First-principles data

CrPtTe2 [P-3m1, #164], (11-20) surface, 6.2 Å film
functional: DFT (LDA)
work function: 4.81 eV